Calculated properties

compound & case & functional & remark & energy of the transition state relative to the neutral site alone and HF in the gas [eV] \\
\hline
V_O near the SiO$_{2}$/relaxed Si$_{0.25}$Ge$_{0.75}$(001) interface & 0.1 Å into the Si0.25Ge0.75 from interface 1, total charge 0, reaction: Si-Si + HF → Si-F + H-Si & RPBE & one path at one site in one model; an end point may not be fully relaxed; not checked against measurements & 1.98 \\
a regular Al-O bond near the interface of amorphous Al2O3 on amorphous SiO2 & 0.6 Å into the amorphous Al2O3 from interface 1, total charge 0, reaction: among the atoms of Al-O + HF, a step that breaks Al-O, Al-O, Al-F and O-H and forms Al-F, Al-F, O-H and O-H & r2SCAN+rVV10 & one path at one site in one model; a more direct path may be much lower; not checked against measurements & 1.22 \\
pristine Al-Sn bond near the interface of non-crystalline Al$_{2}$O$_{3}$ on SnO(001) & 0.7 Å into the SnO from interface 1, total charge 0, reaction: Al-Sn + HF → Al-F + H-Sn & HISS & one path at one site in one model; may include a change elsewhere in the stack; more than one step, with one saddle converged; not checked against measurements & 1.62 \\
regular Hf-O bond near the interface of amorphous HfO$_{2}$ on monolayer MoS$_{2}$ & 2.1 Å into the amorphous HfO2 from interface 1, total charge 0, reaction: Hf-O + HF → Hf-F + H-O & r2SCAN+rVV10 & one path at one site in one model; a doubtful saddle; no saddle lies above both ends; not checked against measurements & 0.12 \\
intact Si–N bond near the interface between Si$_{3}$N$_{4}$ and Si(001) & 0.5 Å into the Si from interface 1, total charge 0, reaction: among the atoms of Si-N + HF, a step that breaks F-H and forms Si-F and N-H & RPBE & one path at one site in one model; a more direct path may be much lower; not checked against measurements & 1.12 \\